First-principles data

tetragonal Ni6Dy3CaP6O2 (space group P4mm, No. 99) / r2SCAN meta-GGA / E_form: -1.5 eV atom⁻¹
cubic Ba3LaTi4O12 (barium lanthanum titanium oxide) (space group Im-3m, No. 229) / r2SCAN meta-GGA / E_form: -3.5 eV atom⁻¹
rhombohedral TiVH3 (titanium vanadium hydride) (space group R3m, No. 160) / r2SCAN meta-GGA / E_form: -0.4 eV atom⁻¹
orthorhombic ZnB12C2 (space group Imma, No. 74) / r2SCAN meta-GGA / E_form: 0.0 eV atom⁻¹